| compound | system | theory | remark | result |
|---|---|---|---|---|
| t-Hf$_{0.5}$Zr$_{0.5}$O$_2$ (112) slab in vacuum (P42/nmc, 5 cation layers) | indexed on a 3.6 × 3.6 × 5.2 Å cell, Hf and Zr in alternate planes, bare | r²SCAN on r²SCAN+rVV10 geometries | not checked against measurements; the film left that phase as it relaxed, and what it became depends on the search | surface excess energy per unit area relative to the parent crystal, averaged over both sides 1.640 J/m2; ΔE vs. bulk monoclinic (P21/c) 864.6 meV per cation; absolute vacuum-level difference between the two surfaces 0.00 eV |
| a free-standing (111) film of 5 cation layers cut from polar orthorhombic (Pca21) ZrO2 | polar axis c, at -1.5% biaxial strain, bare | r²SCAN+rVV10 | not checked against measurements; includes the effect of the field from its faces' net charge | (E$_{slab}$ − N·E$_{bulk}$)/(2A), with E$_{bulk}$ at the same strain as the slab 1.542 J/m2; E − E$_{bulk}$(monoclinic P21/c, unstrained) 480.8 meV per cation |
| a free-standing (111) film of 8 cation layers cut from polar orthorhombic (Pca21) HfO2 | polar axis c, in-plane lattice relaxed, with areas as cut, bare | r²SCAN+rVV10 | not checked against measurements; includes the effect of the field from its faces' net charge | surface excess energy per unit area relative to the parent crystal, averaged over both sides 1.866 J/m2; ΔE vs. bulk monoclinic (P21/c) 371.8 meV per cation |